Crystal & Theory & Remark & Result \\
\hline
B-doped diamond (C) with a dopant concentration of 10^18.75 cm⁻³, annealed at 575 °C after growth at 1700 °C and a hydrogen pressure of 10^−3 bar & VASP (PBEsol with hybrid band edges) & hydrogen from H2 or its compound with the anion, whichever gives it the lower chemical potential & log₁₀(p/cm⁻³) 16.36; common logarithm of the solubility per cubic centimeter 19.76; supersaturation of the dopant -0.690 eV \\
GaAs (dopant: Mg, doping density: 10^17.4/cm³, growth: 600 °C at anion share 0.5) & VASP (PBEsol with hybrid band edges) & - & log₁₀(p/cm⁻³) 17.36; compensating charge density (log10 of the value in cm⁻³) 12.82; supersaturation of the dopant -0.174 eV \\
MoS2 (dopant: Ta, doping density: 10^15.7/cm³, growth: 400 °C at anion share 1) & VASP (PBEsol with hybrid band edges) & - & log₁₀(p/cm⁻³) 15.46; common logarithm of the solubility per cubic centimeter 19.25; supersaturation of the dopant -0.809 eV \\
BP grown in a hydrogen ambient (10^−1 bar, 1100 °C, anion share 0.58) with Be at a doping level of 10^18.1 cm⁻³ and given a post-growth anneal at 700 °C & HSE06 (33% exact exchange in cubic BN) defect energies in mass action & - & log₁₀(p/cm⁻³) 17.86; common logarithm of the solubility per cubic centimeter 18.65; supersaturation of the dopant -0.280 eV \\
(P, O)-codoped MoS2 (10^18.5 and 10^16.6 cm⁻³, respectively) grown at 1100 °C with anion share 0.55 under a hydrogen partial pressure of 10^−4 bar and post-annealed at 600 °C & our DFT code (r2SCAN) & hydrogen from H2 or its compound with the anion, whichever gives it the lower chemical potential & log₁₀(p/cm⁻³) 17.95; acceptor ionization energy EA 0.109 eV; supersaturation of the dopant -0.304 eV \\
solid solution of 30 mol% SnSe in SnS, Na-doped at a level of 10^18.4 cm⁻³, after growth at 350 °C with anion share 1 & VASP (PBEsol) & - & log₁₀(p/cm⁻³) 19.36; common logarithm of the solubility per cubic centimeter 20.27; supersaturation of the dopant -0.399 eV \\
BAs grown in a hydrogen ambient (10^−3 bar, 900 °C, anion share 0.25) with Be at a doping level of 10^18.5 cm⁻³ and given a post-growth anneal at 575 °C & our DFT code (r2SCAN) & - & log₁₀(p/cm⁻³) 18.40; supersaturation of the dopant -0.464 eV \\
as-grown Si:B (B concentration 10^19.2 cm⁻³, growth at 1100 °C) & HSE with exchange set by host (25% Si, 33% Ge) & - & log₁₀(p/cm⁻³) 19.20; acceptor ionization energy EA 0.0283 eV; supersaturation of the dopant -0.125 eV \\
GaP (dopant: Zn, doping density: 10^17.3/cm³, growth: 600 °C at anion share 0.6) & VASP (PBEsol with hybrid band edges) & - & log₁₀(p/cm⁻³) 17.25; compensating charge density (log10 of the value in cm⁻³) 14.47; supersaturation of the dopant -0.391 eV \\
CuI (dopant: Li, doping density: 10^18/cm³, growth: 250 °C at anion share 1) & VASP (PBEsol with hybrid band edges) & - & log₁₀(p/cm⁻³) 19.19; acceptor ionization energy EA 0.150 eV \\
WSe2 (dopant: Ta, doping density: 10^20.7/cm³, growth: 900 °C at anion share 0.6) & VASP (PBEsol with hybrid band edges) & - & log₁₀(p/cm⁻³) 20.70; common logarithm of the solubility per cubic centimeter 20.66; supersaturation of the dopant 0.0215 eV \\
Ge, doped with 10^16.1 cm⁻³ Al, grown at 580 °C & our DFT code (r2SCAN) & - & log₁₀(p/cm⁻³) 18.15; acceptor ionization energy EA 0.00709 eV; supersaturation of the dopant -1.27 eV \\
BP (dopant: Be, doping density: 10^18.2/cm³, growth: 1100 °C at anion share 1) & VASP (PBEsol) & - & log₁₀(p/cm⁻³) 18.00; compensating charge density (log10 of the value in cm⁻³) 15.31; supersaturation of the dopant -0.176 eV \\
ZnTe (dopant: As, doping density: 10^20/cm³, growth: 1000 °C at anion share 0.4) & our DFT code (r2SCAN) & - & log₁₀(p/cm⁻³) 20.00; acceptor ionization energy EA 0.0447 eV; compensating charge density (log10 of the value in cm⁻³) 14.86; supersaturation of the dopant -0.189 eV \\
4H-SiC, doped with 10^20.4 cm⁻³ Al, grown at 2200 °C with anion share 1 & VASP (PBEsol with hybrid band edges) & - & log₁₀(p/cm⁻³) 18.08; compensating charge density (log10 of the value in cm⁻³) 18.35; supersaturation of the dopant 0.0354 eV \\
SiGe grown at 580 °C with 5% Ge and In doping of 10^16.1 cm⁻³ & VASP (PBEsol) & - & log₁₀(p/cm⁻³) 16.41; acceptor ionization energy EA 0.0710 eV; supersaturation of the dopant 0.313 eV \\
SnO (dopant: K, doping density: 10^17/cm³, growth: 400 °C at anion share 1) & our DFT code (r2SCAN) & - & log₁₀(p/cm⁻³) 19.35; supersaturation of the dopant -0.133 eV \\
MoTe2 (dopant: Sb, doping density: 10^18.4/cm³, growth: 650 °C at anion share 0.3) & VASP (PBEsol) & - & log₁₀(p/cm⁻³) 17.79; acceptor ionization energy EA 0.147 eV; supersaturation of the dopant -0.181 eV \\
GaAs (dopant: Be, doping density: 10^15.5/cm³, growth: 600 °C at anion share 0.5) & VASP (PBEsol) & - & log₁₀(p/cm⁻³) 16.42; supersaturation of the dopant -1.31 eV \\
WS2 (dopant: Nb, doping density: 10^20/cm³, growth: 900 °C at anion share 0.7) & our DFT code (r2SCAN) & - & log₁₀(p/cm⁻³) 20.00; supersaturation of the dopant -0.398 eV \\
GaAs, doped with 10^20.25 cm⁻³ Zn, grown at 1000 °C with anion share 1 and 10^−1 bar of hydrogen, annealed at 475 °C & our DFT code (r2SCAN) & - & log₁₀(p/cm⁻³) 20.23; acceptor ionization energy EA 0.0222 eV; compensating charge density (log10 of the value in cm⁻³) 18.79; supersaturation of the dopant -0.137 eV \\
600 °C-annealed ZnSe with a ZnS content of 38% and nitrogen doping of 10^15.6 cm⁻³ (growth conditions: 600 °C, anion share 0.35, 10^0 bar hydrogen) & VASP (PBEsol with hybrid band edges) & hydrogen from H2 or its compound with the anion, whichever gives it the lower chemical potential & log₁₀(p/cm⁻³) 15.55; compensating charge density (log10 of the value in cm⁻³) 13.08; supersaturation of the dopant -0.258 eV \\
(Li, Sb)-codoped SnSe (10^18.64 and 10^18 cm⁻³, respectively) grown at 283 °C and an anion share of 1 & our DFT code (r2SCAN) & - & log₁₀(p/cm⁻³) 19.31; compensating charge density (log10 of the value in cm⁻³) 17.99; common logarithm of the solubility per cubic centimeter 19.44; supersaturation of the dopant -0.116 eV \\
solid solution of 10 mol% GaAs in GaSb, Be-doped at a level of 10^20.23 cm⁻³, after growth at 480 °C with anion share 0.7 & our DFT code (r2SCAN) & - & log₁₀(p/cm⁻³) 20.23; acceptor ionization energy EA 0.0110 eV; compensating charge density (log10 of the value in cm⁻³) 13.28; supersaturation of the dopant -0.0557 eV \\